Calculated properties

tetragonal Y2Cu2O2TeSe [P4mm] by r2SCAN => avg. Bader charge (Y) 2.15 e, avg. Bader charge (Cu) 0.29 e, avg. Bader charge (O) -1.43 e, avg. Bader charge (Te) -0.95 e, avg. Bader charge (Se) -1.07 e
monoclinic C5H8N2 [P2_1/c] by r2SCAN+rVV10 => avg. Bader charge (C) 0.41 e, avg. Bader charge (H) 0.07 e, avg. Bader charge (N) -1.30 e
trigonal Ni3AlO6 [P-3m1] by r2SCAN+U => avg. Bader charge (Ni) 1.46 e, avg. Bader charge (Al) 2.56 e, avg. Bader charge (O) -1.16 e
orthorhombic RbHg2Se2I [Cmcm] by r2SCAN+rVV10 => avg. Bader charge (Rb) 0.81 e, avg. Bader charge (Hg) 0.41 e, avg. Bader charge (Se) -0.44 e, avg. Bader charge (I) -0.75 e
hexagonal ScPO4 [P6_3mc] by r2SCAN => avg. Bader charge (Sc) 2.17 e, avg. Bader charge (P) 3.93 e, avg. Bader charge (O) -1.52 e
rhombohedral Eu2Au6Al3 [R-3c] by r2SCAN => avg. Bader charge (Eu) 1.47 e, avg. Bader charge (Au) -1.30 e, avg. Bader charge (Al) 1.63 e
ScNb4S8 [P63/mmc] by r2SCAN => avg. Bader charge (Sc) 1.83 e, avg. Bader charge (Nb) 1.58 e, avg. Bader charge (S) -1.02 e
hexagonal Ga2O3 [P6_3/mmc] by r2SCAN => avg. Bader charge (Ga) 1.99 e, avg. Bader charge (O) -1.33 e
SrAg2HfF8 [Pmmm] by r2SCAN => avg. Bader charge (Ag) 0.82 e, avg. Bader charge (Sr) 1.72 e, avg. Bader charge (Hf) 2.94 e, avg. Bader charge (F) -0.79 e
rhombohedral PdTi3Se6 [R-3] by r2SCAN => avg. Bader charge (Pd) 0.21 e, avg. Bader charge (Ti) 1.66 e, avg. Bader charge (Se) -0.87 e
triclinic Th(HSO4)2(SO4) [P-1] by r2SCAN => avg. Bader charge (Th) 3.06 e, avg. Bader charge (H) 0.67 e, avg. Bader charge (S) 4.12 e, avg. Bader charge (O) -1.40 e
monoclinic MgZr4Co2In4 [P2/m] by r2SCAN => avg. Bader charge (Mg) 1.30 e, avg. Bader charge (Zr) 1.22 e, avg. Bader charge (Co) -1.31 e, avg. Bader charge (In) -0.89 e